Computed values

- NiPt5VHfSi8 in #6: LDA (remark: doubtful: it includes the strain energy of another functional's geometry) energy of mixing from Hf2Pt5NiSi8 and V2Pt5NiSi8 in the Pm structure -21.73 meV/atom
- InScSi2O7 in #5: PBEsol bulk modulus 164 GPa
- ScTaO4 in I-4m2: LAK calculated band gap 3.45 eV
- (100) SnMg2SiN4 surface in #82, thickness t = 9.4 Å: PBEsol ionization potential 5.21 eV
- MoZrTeO8 in #156: PBE+D3(BJ) mean electronic relative permittivity 3.805, long-wavelength refractive index (mean over directions) 1.951, birefringence (extraordinary less ordinary index) -0.138
- TiTaO4 (titanium tantalum oxide) in #65, Bi(Ta), -1% biaxial strain in the (100) plane ({110} in the parent tetragonal cell), 1/4 doping: PBEsol lattice constant a 6.776 Å, lattice constant b 6.680 Å, lattice constant c 2.954 Å, mean distance from the doped site to its 6 nearest neighbours 2.230 Å, change in volume per atom 2.009 %
- (10-10) intermetallic NaHg2 surface in #191, thickness t = 17.9 Å: LDA (remark: doubtful: it includes the strain energy of another functional's geometry) surface energy 0.75 J/m²
- Mn2IrGe in F-43m, Sn substituting for Ge, 1 in 8: PBEsol (remark: doubtful) density of states within about 0.4 eV of the Fermi level 0.713 states/eV per atom, spin polarisation near the Fermi level 74.15 %, net spin moment of the cell 24.03 μB, largest spin moment on one atom 2.967 μB
- Hf5MnAs4 (hafnium manganese arsenide) in #12: PBEsol volume 18.1 Å³ per atom
- Y3TiO6 (yttrium titanium oxide) in #189: r²SCAN density of states within about 0.4 eV of the Fermi level 0.335 states/eV per atom, spin polarisation near the Fermi level 66.29 %, largest spin moment on one atom 0.664 μB
- intermetallic Ti2MoAl in #225: PBEsol energy of formation -0.31 eV per atom
- Sn2GeSiO8 in P-1: MACE-MPA-0+D3(BJ) (machine-learned potential) energy of formation -2.11 eV per atom